[r2SCAN meta-GGA] orthorhombic TaW2Mo [Immm], (114)-oriented surface: γ_surf = 3.56 J m⁻²
[r2SCAN meta-GGA] orthorhombic Mn3NiGe3 [Pnma], (001)-oriented surface: γ_surf = 1.34 J m⁻²
[r2SCAN meta-GGA] triclinic LiCa7Mg16F48 [P1], (001)-oriented surface: γ_surf = 0.74 J m⁻²
[r2SCAN meta-GGA] Pb2Ir2O7 pyrochlore, (211)-oriented surface (remark: may be polar): γ_surf = 1.40 J m⁻²
[r2SCAN+rVV10] monoclinic Cs3BiO [Cm], (11-1)-oriented surface (remark: may be polar): γ_surf = 0.32 J m⁻²
[r2SCAN meta-GGA] orthorhombic Mn2Co3Ni [Cmmm], (151)-oriented surface: γ_surf = 2.37 J m⁻²
[r2SCAN meta-GGA] orthorhombic HfZr2 [Cmcm], (112)-oriented surface: γ_surf = 2.01 J m⁻²
[r2SCAN meta-GGA] triclinic Rb3AlO3 [P-1], (001)-oriented surface: γ_surf = 0.38 J m⁻²
[r2SCAN meta-GGA] rhombohedral Sr3Ir2O9 [R-3c], (01-12)-oriented surface (remark: may be polar): γ_surf = 1.13 J m⁻²
[r2SCAN meta-GGA] monoclinic BaSr3Be4F16 [Pm], (210)-oriented surface: γ_surf = 0.43 J m⁻²
[r2SCAN meta-GGA] monoclinic K3HgInTeS3 [P2_1/c], (110)-oriented surface: γ_surf = 0.21 J m⁻²
[r2SCAN meta-GGA] tetragonal Ba3CaH2S3 [P4/mmm], (111)-oriented surface: γ_surf = 0.51 J m⁻²
[r2SCAN meta-GGA] tetragonal Nb2Ni8TlBi2 [I4/mmm], (001)-oriented surface, spin polarization neglected: γ_surf = 0.23 J m⁻²
[r2SCAN+D4] rhombohedral Ge3P2Se3 [R3m], (11-20)-oriented surface: γ_surf = 0.29 J m⁻²
[r2SCAN+rVV10] RbGaC9Te2 [Pmna], (010) surface: γ_surf = 0.11 J m⁻²
[r2SCAN meta-GGA] rhombohedral Zr32O9N27 [R-3m], (0001)-oriented surface: γ_surf = 0.11 J m⁻²
[r2SCAN meta-GGA] trigonal Ti11Ta7Sn9C12 [P31m], (0001)-oriented surface: γ_surf = 0.47 J m⁻²
[r2SCAN meta-GGA] monoclinic Pt4AgAu [C2/m], (001)-oriented surface: γ_surf = 1.05 J m⁻²
[r2SCAN+rVV10] triclinic Cs6Pb5InBr18 [P-1], (012)-oriented surface: γ_surf = 0.25 J m⁻²
[r2SCAN meta-GGA] CaSiN2 [I-42d], (110) surface: γ_surf = 1.62 J m⁻²
[r2SCAN meta-GGA] Hf2GaAl [Amm2], (100) surface: γ_surf = 1.90 J m⁻²
[r2SCAN meta-GGA] tetragonal Ni2AlSi [P4/mmm], (102)-oriented surface, spin polarization neglected: γ_surf = 1.33 J m⁻²
[r2SCAN+rVV10] beta-PbO2, (110)-oriented surface: γ_surf = 1.01 J m⁻²
[r2SCAN meta-GGA] La23RuO24(O2)12 [Pm], (011) surface (remark: may be polar): γ_surf = 0.84 J m⁻²
[r2SCAN meta-GGA] Ni3GaSb [P-6m2], (21-31) surface, no spin: γ_surf = 1.65 J m⁻²
[r2SCAN meta-GGA] monoclinic Zr23O4N28 [C2/m], (110)-oriented surface: γ_surf = 1.18 J m⁻²
[r2SCAN meta-GGA] monoclinic V3Mn5Si16 [P2_1/m], (102)-oriented surface: γ_surf = 1.66 J m⁻²
[r2SCAN meta-GGA] hexagonal Ni6As7 [P-6m2], (0001)-oriented surface, spin polarization neglected: γ_surf = 0.51 J m⁻²
[r2SCAN meta-GGA] WPN [P63mc], (10-13) surface (remark: may be polar): γ_surf = 2.27 J m⁻²
[r2SCAN meta-GGA] FePd13 [C2/m], (11-1) surface: γ_surf = 1.60 J m⁻²
[r2SCAN+rVV10] Ba2HfSnS6 [P21/c], (101) surface: γ_surf = 0.51 J m⁻²
[r2SCAN+rVV10] tetragonal Tl3ZnCl5 [I4/mcm], (100)-oriented surface: γ_surf = 0.29 J m⁻²